oxygen vacancy in amorphous In–Ga–Zn–O (In:Ga:Zn = 1:4:1), independent structural model 5 with 174 atoms
functional: r2SCAN
remark: a learned potential made the glass; not checked against measurements; the RPA puts such levels lower in energy
trap depth below E<sub>C</sub> of the (+2/0) level, with the energetically preferred site taken for each charge: 0.05 eV

monoclinic HfO2 in P21/c, interstitial H next to interstitial N, charge +1, spin 1/2, about C1 symmetry, nucleus: N with 1 H at 1.05 Å, 1 O at 1.35 Å and 4 Hf at 2.18 to 2.83 Å, part of the defect and with the most spin
functional: r2SCAN on HSE06 geometries
remark: this charge is never the stable one; the sign means little, as η is near 1
¹⁴N quadrupole coupling constant e²qQ/h: -4.70 MHz

amorphous InGaZnO_x (In/Ga/Zn molar ratio 3/1/1), O atom (neighbours Zn at 1.99 Å (which has 4 O), In at 2.14 Å (6 O), In at 2.23 Å (6 O), In at 2.35 Å (6 O)), defect-free quenched configuration #2
functional: LAK ΔSCF on r2SCAN geometries
remark: not checked against measurements; a learned potential made the glass
O 1s binding energy relative to the average for oxygen in the defect-free film: -0.47 eV

3C-silicon carbide in F-43m, #216, vacant Si site adjacent to O incorporated on the C sublattice, 3C polytype, charge -1, spin 1/2, about Cs symmetry, nucleus: C with 4 Si at 1.88 to 1.91 Å, 2.93 Å from the atom with the most spin
functional: r2SCAN on HSE06 geometries
remark: in a test radical the isotropic part was over 25% off the all-electron value
isotropic ¹³C hyperfine coupling constant: 17.2 MHz
b(¹³C) (where A∥ = a + 2b): 3.48 MHz

H-covered Si(001)-2×1 with rebonded SB steps, reaction Si2H6(g) + H* → Si2H5* + H2(g) (exchange with a surface group; the molecule's Si atom gives one of its own H atoms to the leaving group, and takes the surface's) at a surface Si atom that is rebonded to a step, 4.73 nm² cell
functional: transition-state theory on r2SCAN+rVV10
remark: not checked against measurements
log10 k<sub>ads</sub>→TS (k in s⁻¹) at 800 °C: 4.1
log10 k<sub>ads</sub>→TS (k in s⁻¹) at 1000 °C: 5.6

a shorted capacitor of polar (Pca21) HfO2 (001) between W(110) electrodes, 8 cation planes thick, bcc W strained to fit the film, abrupt single-domain model, polarization counted from cubic fluorite
functional: TASK on r2SCAN+rVV10 geometries
remark: the same calculation in HSE06 missed its lab check
n-type SBH (polarization away from the interface): 2.42 eV
electron barrier height for polarization directed toward the interface: 2.74 eV
p-type Schottky barrier with polarisation pointing away from the interface: 3.44 eV
hole barrier height for polarization directed toward the interface: 3.12 eV

NBN(a) → BN(a) + N(a) on the Ru(10-15) facet
functional: optB88-vdW//rev-vdW-DF2
remark: not checked against measurements
reaction energy with each species adsorbed separately: -0.61 eV

zinc-blende Si<sub>0.5</sub>Ge<sub>0.5</sub>, interstitial O adjacent to interstitial H, an ordered alloy, charge +1, atom: Ge with 1 O at 1.94 Å and 3 Si at 2.36 to 2.39 Å, 1.9 Å from the defect
functional: HSE06 ΔSCF on r2SCAN geometries
remark: such values missed their lab check; one k-point can split like atoms by about 0.3 eV; it made Ge-O's shifts about four times too small
Ge 2p core-level shift relative to the perfect crystal: 1.10 eV

HF<sub>2</sub>⁻-mediated Al–O bond cleavage in the Al(OH)<sub>2</sub>(H<sub>2</sub>O)-OSi(OH)<sub>3</sub> cluster model of aluminum silicate in aqueous solution, pathway with the entering group first bound to the metal, at 1 M etchant with 3 more explicit waters
functional: ωB97M-V/SMD//B3LYP-D4
remark: this method missed its lab check; includes the metal's uptake of water; the metal may hold too few waters; forms with a further bridge, which can be much lower, were left out
Gibbs energy ΔG at 25 °C of the third intermediate referenced to the separated reactants (uncleaved bond, new ligand other than water at the metal centre): -46.1 kJ/mol
relative free energy of the product complex (PC) at 25 °C, with the sum of the isolated reactants set to zero: -64.7 kJ/mol

gas-phase dissociative electron attachment e⁻ + ScCl2(OEt) → ScCl2⁻ + OEt
functional: PBE0-D3(BJ)//ωB97X-D3(BJ)
remark: not checked against measurements; a structure keeps a stray imaginary mode
0 K thermochemical threshold energy: 3.46 eV

an adlayer of CH3C on Al/Rh-terminated RhAl(110), 1.01 nm² cell
functional: optB88-vdW//rev-vdW-DF2
remark: not checked against measurements
mean formation energy per adsorbate at 7.9 per nm², against CH<sub>4</sub>(g) and H<sub>2</sub>(g): 2.56 eV
mean formation energy per adsorbate at 8.9 per nm², against CH<sub>4</sub>(g) and H<sub>2</sub>(g): 2.66 eV
mean formation energy per adsorbate at 9.9 per nm², against CH<sub>4</sub>(g) and H<sub>2</sub>(g): 2.76 eV

gaseous GaMe2(tBu), name: (tert-butyl)dimethylgallium
functional: ωB97M-V//ωB97X-D3(BJ)
remark: not checked against measurements
adiabatic ionisation energy: 7.50 eV

reaction Ru(acac)(CO)2* → Ru(CO)2* + acac* on Ru/Si-terminated CsCl-type RuSi(110), acac: acetylacetonate
functional: RPBE//rev-vdW-DF2
remark: this method puts whole depositions too far uphill
reaction energy with each species adsorbed separately: 0.26 eV

gas-phase dissociative ionization e⁻ + GeCl2(OMe) → GeCl(OMe) + Cl⁺ + 2 e⁻
functional: ωB97M-V//ωB97X-D3(BJ)
remark: not checked against measurements
0 K thermochemical threshold energy: 14.77 eV

near-surface diffusion of atomic H into the Rh(111) slab, H coverage 10.6 nm⁻² (6 per cell), least strongly bound atom, lowest-energy adsorption site → lowest-energy subsurface site (depth ≤ 2.15 Å), others stay on the surface
functional: rev-vdW-DF2
remark: not checked against measurements
overall electronic energy barrier (w/o ZPVE): 0.83 eV
ZPE(TS) − ZPE(IS): 0.03 eV
attempt frequency at 300 °C: 8.6e+12 s⁻¹

the reaction AlH(CH3)F* → AlHF* + CH3* on Al/Ir-terminated IrAl(110)
functional: harmonic transition-state theory on RPBE//rev-vdW-DF2
remark: a bond is so stretched that an adsorbate may be little more than its pieces
log10 k<sub>fwd</sub> (s⁻¹) at 200 °C: 1.3
log10 k<sub>fwd</sub> (s⁻¹) at 300 °C: 3.2
log10 k<sub>fwd</sub> (s⁻¹) at 400 °C: 4.6
lg(k<sub>rev</sub>/s⁻¹) at 300 °C, site-normalised, unit coverages: 4.8

bare Co(0001) surface, reaction Ru(dmbd)(CO)3 → Ru(dmbd)(CO)2* + CO* (Ru(dmbd)(CO)3 = tricarbonyl(2,3-dimethylbutadiene)ruthenium), 0.84 nm² of surface per supercell
functional: rev-vdW-DF2//r2SCAN+rVV10
remark: not checked against measurements
energy of the adsorbed products relative to the separated reactants, with surface annealing: -3.15 eV

amorphous SiO2 with 4.1 OH per nm², reaction O-H* + MoO2Cl2 → O-MoO2Cl* + HCl at a full inhibitor layer of methanesulfonic acid (bound by MeSO3H + OH* → CH3SO3* + H2O; 3.4 per nm²), 1.45 nm² cell
functional: ωB97M-V//r2SCAN+rVV10
remark: not checked against measurements; one patch of a glass that a learned potential made; the slab has a lower form
E<sub>TS</sub> − E(separated reactants): 1.42 eV
ΔE‡ (from the adsorbed state): 2.10 eV
final-state energy with products adsorbed, relative to reactants at infinite separation: 0.16 eV
overall reaction energy, separated reactants to separated products: 0.50 eV

F_O defect in a-In-Ga-O (In/Ga = 3/1), O site, originally CN = 3 with r(O–Ga) = 1.81, 1.99 Å and r(O–In) = 2.10 Å
functional: DD-PBE0
remark: a learned potential made the glass; not checked against measurements; one site in one model; includes a lasting rearrangement of the glass
transition level ε(-/+) measured down from the CBM: -0.64 eV

tricarbonyl(2,3-dimethylbutadiene)ruthenium adsorbed on β-Si3N4(0001) with 6.0 NH2 and 6.0 NH per nm², 0.67 intact molecules per nm²
functional: HSE06-D3//r2SCAN+rVV10
remark: not checked against measurements
energy of adsorption, negative when adsorption is favorable: -0.65 eV

the reaction Ti(NH2)Cl3* → Ti(HCl)(NH)Cl2* on N/Ti-terminated TiN(100)
functional: harmonic transition-state theory on rev-vdW-DF2
remark: this method missed its lab check on barriers
log10 k<sub>fwd</sub> (s⁻¹) at 200 °C: -12.7
log10 k<sub>fwd</sub> (s⁻¹) at 300 °C: -7.8
log10 k<sub>fwd</sub> (s⁻¹) at 400 °C: -4.3
log10(k<sub>rev</sub>/s⁻¹) at 300 °C: 11.1

free-standing (112) slab of tetragonal (P42/nmc) ZrO<sub>2</sub> with 8 cation layers, indexed in a 3.6 × 3.6 × 5.2 Å basis, double-sided replacement of oxygen with NH, 1 per side per 37 Å² cell
functional: r2SCAN+rVV10
remark: not checked against measurements
parent-crystal ΔE vs. bulk monoclinic (P21/c): 60.9 meV per cation

Cu in Fm-3m, in biaxial tension in (111), equal strains in the plane, free along its normal
functional: r2SCAN
remark: past the first instability in r2SCAN
out-of-plane strain at 12% biaxial strain: -9.3 %
out-of-plane strain at 14% biaxial strain: -11.1 %
out-of-plane strain at 16% biaxial strain: -12.9 %
out-of-plane strain at 18% biaxial strain: -14.9 %

indium phosphide (InP) in F-43m, #216, ordered substitutional alloy with Ga occupying 1/8 of the In sites, charge-neutral In<sub>7</sub>GaP<sub>8</sub> cell with F-43m symmetry, sheared on the (111) plane in the [11-2] direction, remaining stresses relaxed to zero
functional: RPBE
remark: not checked against measurements; earlier instabilities weren't tested
theoretical strength in shear τ<sub>th</sub> (first local maximum of the Cauchy stress): 4.55 GPa
engineering shear strain at peak shear stress: 38.5 %
change in ideal shear strength relative to the pure host: 3.3 %

gas-phase reaction CH3C(O)CHCCH2 → CH2CCHCO + CH3
functional: a collision-limit estimate on CCSD(T)//PBE0-D3(BJ) with Lindemann falloff
remark: not checked against measurements
upper-limit log10 k (k in s⁻¹) at 300 °C with 100 Pa of N<sub>2</sub> as bath gas: -13.7

α-alumina, O interstitial adjacent to C incorporated on the Al sublattice, charge -1, atom: Al with 6 O at 1.82 to 2.20 Å, 3.2 Å from the defect
functional: HSE06 ΔSCF on r2SCAN geometries
remark: such values missed their lab check, which had only other elements
Al 2p core-level shift relative to the perfect crystal: 0.13 eV

OH-terminated amorphous Ta<sub>2</sub>O<sub>5</sub> (4.7 OH nm⁻²), reaction O-H* + MoCl5 → O-MoCl4* + HCl at a full inhibitor layer of (dimethylamino)trimethylsilane (bound by SiMe3(NMe2) + H* → SiC3H9* + C2H7N; 3.9 per nm²), less one molecule per cell,, 1.27 nm² of surface per supercell
functional: rev-vdW-DF2//r2SCAN+rVV10
remark: not checked against measurements; a product has no bond to the surface, and might desorb; a surface atom is drawn up, over an unknown barrier; one patch of a glass that a learned potential made; the slab has a lower form
overall reaction energy, separated reactants to separated products: 0.81 eV

gaseous NF, name: nitrogen monofluoride
functional: ωB97M-V//ωB97X-D3(BJ)
N 2p component of the MO emptied upon vertical ionization: 78 %
F 2p component of the MO emptied upon vertical ionization: 21 %
r<sub>rms</sub> of the orbital vacated on vertical ionisation: 1.0 Å

the reaction SiF3N(CH3)2* → SiF2N(CH3)2* + F* on Si-terminated hexagonal MoSi2(10-11)
functional: r2SCAN+rVV10//rev-vdW-DF2
remark: not checked against measurements
reaction energy with each species adsorbed separately: -0.74 eV

AlN (wurtzite), In content 25% of all cation sites, adjacent basal planes filled in turn by In, Al<sub>36</sub>In<sub>12</sub>N<sub>48</sub> periodic cell, no epitaxial constraint, relaxed lattice
functional: r2SCAN+rVV10
theoretical density: 4.515 g/cc
effective frequency of polar phonons polarized perpendicular to c: 586 1/cm
effective frequency of polar phonons polarized along c: 609 1/cm

aqueous conversion of [Co(H2O)6]³⁺ (octahedral, singlet) to [Co(H2O)6]³⁺ (octahedral, quintet)
functional: ωB97M-V/SMD//B3LYP-D4 with no outer waters
remark: not checked against measurements
standard free energy change ΔG° at 25 °C: 48.0 kJ/mol

gaseous GaMe(OH)2⁻, doublet, anion of: dihydroxo(methyl)gallium
functional: ωB97X-D3(BJ)
Ga–C separation: 2.021 Å
shortest central atom–ligand distance d(Ga–O): 1.876 Å
maximum Ga–O distance (central atom to ligand): 1.892 Å
smallest carbon–gallium–oxygen angle: 108 °
maximum bond angle θ(C-Ga-O): 113 °
∠O–Ga–O: 104 °